First-principles data

formula & case & method & remark & result \\
\hline
isolated neutral Li–I atom pair & CM-frame energies, classical scattering off the repulsive wall of the lowest electronic state found & scalar-relativistic CCSD(T) & not checked against measurements & momentum-transport cross section for collisions at 100 eV 2.34 Å²; momentum-transport cross section for collisions at 300 eV 1.23 Å²; momentum-transport cross section for collisions at 1000 eV 0.512 Å²; momentum-transport cross section for collisions at 3000 eV 0.203 Å² \\
isolated neutral Ga–Re atom pair & CM-frame energies, classical scattering off the repulsive wall of the lowest electronic state found & scalar-relativistic MP2 & not checked against measurements; less sure, as one determinant describes the pair poorly & momentum-transport cross section for collisions at 100 eV 4.54 Å² \\
isolated neutral Ca–Sb atom pair & CM-frame energies, classical scattering off the repulsive wall of the lowest electronic state found & scalar-relativistic PBE0 & not checked against measurements & momentum-transport cross section for collisions at 100 eV 4.82 Å²; momentum-transport cross section for collisions at 300 eV 2.84 Å²; momentum-transport cross section for collisions at 1000 eV 1.44 Å²; momentum-transport cross section for collisions at 3000 eV 0.715 Å² \\
single gas-phase pair of neutral Sr atoms & CM-frame energies, classical scattering off the repulsive wall of the lowest electronic state found & scalar-relativistic LDA & not checked against measurements & momentum-transport cross section for collisions at 100 eV 5.21 Å²; momentum-transport cross section for collisions at 300 eV 3.11 Å²; momentum-transport cross section for collisions at 1000 eV 1.59 Å²; momentum-transport cross section for collisions at 3000 eV 0.829 Å² \\
isolated neutral Al–Sb atom pair & CM-frame energies, classical scattering off the repulsive wall of the lowest electronic state found & scalar-relativistic Hartree-Fock & not checked against measurements & momentum-transport cross section for collisions at 100 eV 3.94 Å²; momentum-transport cross section for collisions at 300 eV 2.35 Å²; momentum-transport cross section for collisions at 1000 eV 1.20 Å² \\
isolated neutral H–Ta atom pair & CM-frame energies, classical scattering off the repulsive wall of the lowest electronic state found & scalar-relativistic PBE0 & not checked against measurements & momentum-transport cross section for collisions at 100 eV 1.18 Å²; momentum-transport cross section for collisions at 300 eV 0.575 Å²; momentum-transport cross section for collisions at 1000 eV 0.223 Å²; momentum-transport cross section for collisions at 3000 eV 0.0827 Å² \\
isolated neutral P–Au atom pair & CM-frame energies, classical scattering off the repulsive wall of the lowest electronic state found & scalar-relativistic ωB97M-V & not checked against measurements & momentum-transport cross section for collisions at 100 eV 4.03 Å²; momentum-transport cross section for collisions at 300 eV 2.57 Å²; momentum-transport cross section for collisions at 1000 eV 1.37 Å²; momentum-transport cross section for collisions at 3000 eV 0.697 Å² \\
isolated neutral Na–Xe atom pair & CM-frame energies, classical scattering off the repulsive wall of the lowest electronic state found & scalar-relativistic r2SCAN & not checked against measurements & momentum-transport cross section for collisions at 100 eV 3.91 Å²; momentum-transport cross section for collisions at 300 eV 2.27 Å²; momentum-transport cross section for collisions at 1000 eV 1.13 Å² \\
isolated neutral N–I atom pair & CM-frame energies, classical scattering off the repulsive wall of the lowest electronic state found & scalar-relativistic MP2 & not checked against measurements & momentum-transport cross section for collisions at 100 eV 3.15 Å²; momentum-transport cross section for collisions at 300 eV 1.82 Å²; momentum-transport cross section for collisions at 1000 eV 0.868 Å² \\
isolated neutral V–La atom pair & CM-frame energies, classical scattering off the repulsive wall of the lowest electronic state found & scalar-relativistic LDA & not checked against measurements & momentum-transport cross section for collisions at 100 eV 4.22 Å²; momentum-transport cross section for collisions at 300 eV 2.70 Å²; momentum-transport cross section for collisions at 1000 eV 1.46 Å²; momentum-transport cross section for collisions at 3000 eV 0.770 Å² \\
an isolated pair of neutral O and La atoms & lowest electronic state found, classical scattering by the repulsive part of the potential, by centre-of-mass energy & scalar-relativistic LDA & not checked against measurements; the basis may hold a barely bound electron too tightly & momentum-transport cross section for collisions at 3000 eV 0.428 Å² \\
isolated neutral H–O atom pair & CM-frame energies, classical scattering off the repulsive wall of the lowest electronic state found & scalar-relativistic PBE0 & not checked against measurements & momentum-transport cross section for collisions at 100 eV 0.374 Å²; momentum-transport cross section for collisions at 300 eV 0.151 Å²; momentum-transport cross section for collisions at 1000 eV 0.0381 Å² \\
an isolated pair of neutral Lu and Bi atoms & lowest electronic state found, classical scattering by the repulsive part of the potential, by centre-of-mass energy & scalar-relativistic LDA & not checked against measurements & momentum-transport cross section for collisions at 100 eV 5.93 Å²; momentum-transport cross section for collisions at 300 eV 3.86 Å²; momentum-transport cross section for collisions at 1000 eV 2.26 Å²; momentum-transport cross section for collisions at 3000 eV 1.32 Å² \\
an isolated pair of neutral Cl and Co atoms & lowest electronic state found, classical scattering by the repulsive part of the potential, by centre-of-mass energy & scalar-relativistic ωB97M-V & not checked against measurements & momentum-transport cross section for collisions at 100 eV 2.94 Å²; momentum-transport cross section for collisions at 300 eV 1.77 Å²; momentum-transport cross section for collisions at 1000 eV 0.935 Å²; momentum-transport cross section for collisions at 3000 eV 0.441 Å² \\
isolated neutral Ru–Pt atom pair & CM-frame energies, classical scattering off the repulsive wall of the lowest electronic state found & scalar-relativistic LDA & not checked against measurements & momentum-transport cross section for collisions at 100 eV 4.90 Å²; momentum-transport cross section for collisions at 300 eV 3.35 Å²; momentum-transport cross section for collisions at 1000 eV 2.01 Å²; momentum-transport cross section for collisions at 3000 eV 1.14 Å² \\
an isolated pair of neutral As and Sb atoms & lowest electronic state found, classical scattering by the repulsive part of the potential, by centre-of-mass energy & scalar-relativistic Hartree-Fock & not checked against measurements & momentum-transport cross section for collisions at 100 eV 4.83 Å²; momentum-transport cross section for collisions at 300 eV 3.05 Å²; momentum-transport cross section for collisions at 1000 eV 1.71 Å²; momentum-transport cross section for collisions at 3000 eV 0.887 Å² \\
isolated neutral Ti–Ge atom pair & CM-frame energies, classical scattering off the repulsive wall of the lowest electronic state found & scalar-relativistic CCSD(T) & not checked against measurements; less sure, as one determinant describes the pair poorly & momentum-transport cross section for collisions at 100 eV 3.73 Å²; momentum-transport cross section for collisions at 300 eV 2.23 Å²; momentum-transport cross section for collisions at 1000 eV 1.12 Å²; momentum-transport cross section for collisions at 3000 eV 0.566 Å² \\
isolated neutral Br–Pt atom pair & CM-frame energies, classical scattering off the repulsive wall of the lowest electronic state found & scalar-relativistic r2SCAN & not checked against measurements & momentum-transport cross section for collisions at 100 eV 4.83 Å²; momentum-transport cross section for collisions at 300 eV 3.21 Å²; momentum-transport cross section for collisions at 1000 eV 1.84 Å²; momentum-transport cross section for collisions at 3000 eV 1.02 Å² \\
isolated neutral Li–Si atom pair & CM-frame energies, classical scattering off the repulsive wall of the lowest electronic state found & scalar-relativistic r2SCAN & not checked against measurements & momentum-transport cross section for collisions at 100 eV 1.36 Å²; momentum-transport cross section for collisions at 300 eV 0.650 Å²; momentum-transport cross section for collisions at 1000 eV 0.219 Å²; momentum-transport cross section for collisions at 3000 eV 0.0659 Å² \\
isolated neutral K–Cu atom pair & CM-frame energies, classical scattering off the repulsive wall of the lowest electronic state found & scalar-relativistic PBE0 & not checked against measurements & momentum-transport cross section for collisions at 100 eV 3.19 Å²; momentum-transport cross section for collisions at 300 eV 1.88 Å²; momentum-transport cross section for collisions at 1000 eV 1.00 Å²; momentum-transport cross section for collisions at 3000 eV 0.491 Å² \\
isolated neutral As–Lu atom pair & CM-frame energies, classical scattering off the repulsive wall of the lowest electronic state found & scalar-relativistic PBE0 & not checked against measurements & momentum-transport cross section for collisions at 100 eV 4.64 Å²; momentum-transport cross section for collisions at 300 eV 2.96 Å²; momentum-transport cross section for collisions at 1000 eV 1.67 Å²; momentum-transport cross section for collisions at 3000 eV 0.936 Å² \\
isolated neutral He–Co atom pair & CM-frame energies, classical scattering off the repulsive wall of the lowest electronic state found & scalar-relativistic r2SCAN & not checked against measurements & momentum-transport cross section for collisions at 100 eV 1.12 Å²; momentum-transport cross section for collisions at 300 eV 0.550 Å²; momentum-transport cross section for collisions at 1000 eV 0.221 Å²; momentum-transport cross section for collisions at 3000 eV 0.0777 Å² \\
isolated neutral Si–Tc atom pair & CM-frame energies, classical scattering off the repulsive wall of the lowest electronic state found & scalar-relativistic PBE0 & not checked against measurements & momentum-transport cross section for collisions at 100 eV 3.67 Å²; momentum-transport cross section for collisions at 300 eV 2.24 Å²; momentum-transport cross section for collisions at 1000 eV 1.11 Å²; momentum-transport cross section for collisions at 3000 eV 0.531 Å² \\
isolated neutral Al–Fe atom pair & CM-frame energies, classical scattering off the repulsive wall of the lowest electronic state found & scalar-relativistic PBE0 & not checked against measurements & momentum-transport cross section for collisions at 100 eV 2.88 Å²; momentum-transport cross section for collisions at 300 eV 1.70 Å²; momentum-transport cross section for collisions at 1000 eV 0.798 Å²; momentum-transport cross section for collisions at 3000 eV 0.364 Å² \\
an isolated pair of neutral B and Sn atoms & lowest electronic state found, classical scattering by the repulsive part of the potential, by centre-of-mass energy & scalar-relativistic PBE0 & not checked against measurements & momentum-transport cross section for collisions at 100 eV 2.63 Å²; momentum-transport cross section for collisions at 300 eV 1.47 Å²; momentum-transport cross section for collisions at 1000 eV 0.683 Å²; momentum-transport cross section for collisions at 3000 eV 0.289 Å² \\
an isolated pair of neutral Cl atoms & lowest electronic state found, classical scattering by the repulsive part of the potential, by centre-of-mass energy & scalar-relativistic Hartree-Fock & not checked against measurements & momentum-transport cross section for collisions at 100 eV 3.36 Å²; momentum-transport cross section for collisions at 300 eV 1.94 Å²; momentum-transport cross section for collisions at 1000 eV 0.834 Å²; momentum-transport cross section for collisions at 3000 eV 0.358 Å² \\
isolated neutral Co–Lu atom pair & CM-frame energies, classical scattering off the repulsive wall of the lowest electronic state found & scalar-relativistic PBE0 & not checked against measurements & momentum-transport cross section for collisions at 100 eV 3.82 Å²; momentum-transport cross section for collisions at 300 eV 2.54 Å²; momentum-transport cross section for collisions at 1000 eV 1.51 Å²; momentum-transport cross section for collisions at 3000 eV 0.843 Å² \\
isolated neutral Ag–Hf atom pair & CM-frame energies, classical scattering off the repulsive wall of the lowest electronic state found & scalar-relativistic MP2 & not checked against measurements & momentum-transport cross section for collisions at 100 eV 4.99 Å²; momentum-transport cross section for collisions at 300 eV 3.30 Å² \\
isolated neutral Rh–Lu atom pair & CM-frame energies, classical scattering off the repulsive wall of the lowest electronic state found & scalar-relativistic ωB97M-V & not checked against measurements & momentum-transport cross section for collisions at 100 eV 4.65 Å²; momentum-transport cross section for collisions at 300 eV 3.15 Å²; momentum-transport cross section for collisions at 1000 eV 1.89 Å²; momentum-transport cross section for collisions at 3000 eV 1.07 Å² \\
isolated neutral V–Bi atom pair & CM-frame energies, classical scattering off the repulsive wall of the lowest electronic state found & scalar-relativistic PBE0 & not checked against measurements & momentum-transport cross section for collisions at 100 eV 5.02 Å²; momentum-transport cross section for collisions at 300 eV 3.09 Å²; momentum-transport cross section for collisions at 1000 eV 1.66 Å²; momentum-transport cross section for collisions at 3000 eV 0.890 Å² \\
an isolated pair of neutral Li and Lu atoms & lowest electronic state found, classical scattering by the repulsive part of the potential, by centre-of-mass energy & scalar-relativistic ωB97M-V & not checked against measurements & momentum-transport cross section for collisions at 100 eV 2.13 Å²; momentum-transport cross section for collisions at 300 eV 1.11 Å²; momentum-transport cross section for collisions at 1000 eV 0.502 Å²; momentum-transport cross section for collisions at 3000 eV 0.213 Å² \\
isolated neutral Cd–Pt atom pair & CM-frame energies, classical scattering off the repulsive wall of the lowest electronic state found & scalar-relativistic Hartree-Fock & not checked against measurements & momentum-transport cross section for collisions at 100 eV 5.67 Å²; momentum-transport cross section for collisions at 300 eV 3.67 Å²; momentum-transport cross section for collisions at 1000 eV 2.11 Å²; momentum-transport cross section for collisions at 3000 eV 1.19 Å² \\